DFT results

Crystal	Symmetry	Theory	Formation energy [eV per atom]
Zr₄NS	I4₁md, #109	r2SCAN	-1.24